Computed values

When an O atom (neighbours Ga at 1.85 Å (which has 4 O), Ga at 1.90 Å (3 O), Zn at 2.27 Å (5 O), In at 2.36 Å (5 O); 2.69 Å from the defect) at an O vacancy (charge +1; the missing O was bonded to 2 In and 1 Ga; nearest metals Ga at 1.9 Å, In at 2.1 Å, In at 3.0 Å, Ga at 3.7 Å and Ga at 3.7 Å) in InGaZnO4 in the amorphous phase is calculated with LAK on r2SCAN geometries (remark: not checked against measurements; a learned potential made the glass; it may ionize in a larger cell; this form is never the stable one in HSE06), the isotropic ¹⁷O hyperfine coupling is -130 MHz, the principal ¹⁷O hyperfine value (smallest in size) is -116 MHz, the principal ¹⁷O hyperfine value (middle in size) is -117 MHz and the principal ¹⁷O hyperfine value (largest in size) is -156 MHz.